## IrPt (R-3m), +3% biaxial strain in the (10-10) plane
WC results
near-Fermi-level density of states (DOS, window half-width ≈ 0.2 eV): 1.460 states/eV per atom
mean Fermi velocity ⟨vF⟩: 4.425 10⁵ m/s

## Mg2PbSeTe2 (Imm2), +1% strain applied along the [010] axis
DFT (r2SCAN) results
cell parameter a: 4.497 Å
cell length b: 4.763 Å
c-axis length: 19.84 Å
density: 4.609 g/cc
avg. NN distance rNN: 2.762 Å
shortest bond length from Te to its first coordination sphere: 2.778 Å